Simulation summary

[r²SCAN + T-matrix and Boltzmann transport] bixbyite indium oxide, Ru_In center, S₆ In site, charge state +2, 3 unpaired electrons, phonon scattering by free carriers neglected, 1e20 cm⁻³ defects, 300 K, relaxation-time approximation (remark: this method missed its lab check on dopants that give free carriers; the defect's scattering is probably a little low; leaves out scattering by the defect's spin or reorientation; the change in the bonds probably reaches beyond the atoms calculated): frequency below which phonons contribute 50% of κ_L = 1.5 THz, phonon mean free path at 50% cumulative thermal conductivity = 130 nm
[PBE0-D3(BJ) on r²SCAN+rVV10 geometries] amorphous GeSe2, one HF molecule, at one cell's lowest site, centred 2.66 Å from the nearest atom of the undisturbed glass, closest contact H to Se 2.13 Å (remark: not checked against measurements; a learned potential made the glass): insertion energy (from the gas phase, negative when bound) = -0.33 eV
[rev-vdW-DF2] clean GaN(101̄0) surface, ordered monolayer of the carboxylic acid C7H5F9O2 (R-COOH → RCOO* + H*, R = 1H,1H,2H,2H-perfluorohexyl, H* on a surface anion), molecules packed at 2.03 per nm², 1 to a cell (remark: not checked against measurements): ΔE_rxn per molecule (vs uncoated surface + gas, negative if favourable) = -3.95 eV, monolayer formation energy per unit area from the uncoated surface and the gas (negative if favourable) = -8.0 eV/nm²
[r²SCAN+rVV10 on rescaled PBEsol geometries] rhodium (Rh) in Fm3̄m, kink in a close-packed, triangular-microfaceted step of type B bounding the (111) terrace, from the unreconstructed (17 19 9) vicinal surface, kink spacing 12.0 Å, terrace width 7.7 Å (remark: this method missed its lab check; run without spin, though a magnetic state lies lower): kink creation energy = 284 meV, average thermal kink spacing estimated at 25 °C for non-interacting kinks = 8500 nm, average thermal kink spacing estimated at 200 °C for non-interacting kinks = 140 nm, average thermal kink spacing estimated at 400 °C for non-interacting kinks = 18 nm
[rev-vdW-DF2] SiH₃Cl* → SiH₂Cl* + H* step on Si-terminated Mo₃Si(110) at a N(CH₃)₂ precoverage of 3.7 nm⁻², surface cell area 1.35 nm² (remark: the layer rearranges into a higher form than its reference, and a lower one may exist; the search may have missed a lower arrangement of the layer): r(Si···H) of the scissile bond in the transition structure = 2.24 Å, imaginary frequency of the transition state (magnitude, rigid slab) = 314 cm⁻¹, net Bader charge on the adsorbate in the activated complex = -0.64 e, ZPVE correction to the forward barrier height = -0.06 eV
[LAK on r²SCAN geometries] amorphous Ga-Zn oxide (Ga:Zn = 1:1), O atom (bonded to 4 Zn; 3.72 Å from the defect) at interstitial H (charge +1; as a hydroxyl; nearest metals Zn at 2.4 Å, Zn at 2.5 Å, Zn at 2.5 Å, Ga at 3.0 Å and Zn at 3.0 Å) (remark: such values missed their lab check; a learned potential made the glass): ¹⁷O quadrupolar coupling constant C_Q = 1.44 MHz
[r²SCAN+rVV10] fluorinated monoclinic HfO2(-111), with 18.3 F per nm², surface Hf atom (bonded to 3 O and 5 F, and to N of the adsorbate; 1.6 Å below the adsorbate-free surface's top heavy atom) beside intact adsorbed Zr(NMe2)4, coverage 0.76 per nm² (remark: the surface is metastable, as it has a lower form; a bond of the surface opens): smallest bonded Hf–O distance = 1.98 Å, largest bonded Hf–O distance = 2.26 Å, smallest bonded Hf–F distance = 2.18 Å, largest bonded Hf–F distance = 2.71 Å, Hf–N bond length to the adsorbate = 2.37 Å
[r²SCAN molecular dynamics] H-passivated 2×1 Si(100) surface with each dimer atom capped by a single H, one impact of a neutral 50 eV Ar atom, incident 75° off normal, on a line 1.98 Å from H 1.4 Å above the top and 1.01 Å from H 1.4 Å above the top, slab at 0 K, depth measured down from the highest host atom, negative above it (remark: one trajectory, not a mean): projectile kinetic energy at 26 fs = 49.58 eV, projectile kinetic energy at 30.2 fs = 48.75 eV, projectile kinetic energy at 36.2 fs = 46.26 eV, projectile kinetic energy at 74.1 fs = 41.80 eV, projectile kinetic energy at 125.2 fs = 37.79 eV, projectile kinetic energy at 176 fs = 30.50 eV
[r²SCAN on r²SCAN+rVV10 geometries] ruthenium (0001) bearing a complete H adlayer in the fcc positions, Al atom (in a molecule with no bond to the surface; bonded to 3 C) of intact adsorbed AlEt3, areal coverage of 0.99 per square nanometer (remark: a charge-transfer final state, so the main line may lie higher): final-state partial charge on Al from Bader analysis, including the charge of the core hole = 2.04 e, adsorbate Bader electron gain in the core-hole state (overstates charge transfer) = 0.49
[transition-state theory with Eckart tunneling on ωB97M-V//ωB97X-D3(BJ)] gas-phase HBr activation by RhCl(CO) through oxidative addition to yield RhHBrCl(CO) (remark: this method missed its lab check on rates; needs a change of spin, so may be far slower; may be far slower at low pressure; a path in another spin may be far faster): base-10 logarithm of the probability of reaction per collision on the triplet surface at 100 °C in the high-pressure limit = -5.6, base-10 logarithm of the probability of reaction per collision on the triplet surface at 200 °C in the high-pressure limit = -4.9, base-10 logarithm of the probability of reaction per collision on the triplet surface at 300 °C in the high-pressure limit = -4.4, base-10 logarithm of the probability of reaction per collision on the triplet surface at 400 °C in the high-pressure limit = -4.1
[LAK on r²SCAN geometries] In-Zn-O in the amorphous phase (In:Zn at. ratio 5:1), O atom (neighbours In at 2.15 Å (which has 6 O), In at 2.18 Å (4 O), In at 2.20 Å (5 O), In at 2.22 Å (6 O); 3.3 Å from the defect) at an O vacancy with one H 2.5 Å away (charge 0; as H on metal; the missing O was bonded to 3 In and 1 Zn; the metals nearest to the vacant site are In at 2.0 Å, In at 2.4 Å, In at 2.5 Å, In at 2.5 Å and Zn at 3.7 Å) (remark: a learned potential made the glass; it may ionize in a larger cell; this form is never the stable one in HSE06): s-projected atomic spin population (PAW sphere) = 0.005 electrons, p component of the local spin magnetization in the PAW sphere = 0.045 electrons
[HSE06 on r²SCAN geometries] amorphous multicomponent oxide with In, Ga and Zn cations in a mole ratio of 2:3:1, O atom (bonded to 2 In and 1 Ga; 3.36 Å from the defect) at an O vacancy holding one H (charge +1; as H on metal; the missing O was bonded to 1 In, 1 Ga and 2 Zn; nearest metals Zn at 1.9 Å, Zn at 2.0 Å, Ga at 2.1 Å, In at 2.4 Å and In at 3.3 Å) (remark: such values missed their lab check; a learned potential made the glass): ¹⁷O quadrupolar coupling constant C_Q = 6.02 MHz
[r²SCAN molecular dynamics] p(2×2) buckled-dimer model of the bare Si₀.₅Ge₀.₅(100) surface, one impact of a neutral 50 eV Ar atom, perpendicular incidence, aimed at a spot 0.1 Å from the uppermost Si, trajectory missing an Si at 0.9 Å depth by 0.10 Å and an Ge at 3.1 Å depth by 1.97 Å, substrate temperature 0 K, depths below the highest host atom, negative above it (remark: one trajectory, not a mean): distance from the impinging particle to its closest neighbor after 0.8 fs of simulation time = 3.87 Å, distance from the impinging particle to its closest neighbor after 5 fs of simulation time = 3.29 Å, distance from the impinging particle to its closest neighbor after 9.2 fs of simulation time = 2.64 Å, distance from the impinging particle to its closest neighbor after 13.4 fs of simulation time = 2.00 Å, distance from the impinging particle to its closest neighbor after 17.9 fs of simulation time = 1.42 Å, distance from the impinging particle to its closest neighbor after 20.1 fs of simulation time = 1.33 Å
[optB86b-vdW] SnSSe/SnS₂ heterobilayer (top/bottom) in AbC/BaC stacking, upper layer S-Sn-Se bottom to top, stacking listed bottom to top, anions in uppercase, layers strained to a common in-plane lattice constant (remark: not checked against measurements): E_VBM − E_vac (top side) = -5.990 eV, conduction band minimum relative to the top vacuum level = -5.220 eV
[r2SCAN] amorphous multicomponent oxide with In, Ga and Zn cations in a mole ratio of 1:4:1, O atom (bonded to 3 Ga at 1.84 to 2.00 Å), quenched structure 3, no defects (remark: such values missed their lab check; a learned potential made the glass): ¹⁷O quadrupolar coupling constant C_Q = 5.28 MHz, electric field gradient asymmetry parameter = 0.50
[PBEsol ΔSCF on r²SCAN geometries] Ti₃AlC(001)/monoclinic HfO₂(001)/Ti₃AlC(001), Al atom (bonded to 8 Ti at 2.63 to 2.84 Å and 1 Nb at 2.65 Å; bonded to the added Nb; 0.3 Å into the electrode from the electrode's outer plane) at Nb on Hf's site (2.2 Å into the monoclinic HfO2(001) from the electrode's outer plane) in a stack (remark: atoms' shifts narrowly missed their lab check; one small model of the interface; the stack's own moments are left out; the frozen core made Al's shifts 12% off in test molecules): Al 2p binding energy shift with respect to the same atom without the defect = -0.29 eV, Al 2p ΔBE, initial-state part (with defect minus without, same atom) = -0.39 eV, final-state contribution to the Al 2p core-level shift relative to the same atom without the defect = 0.10 eV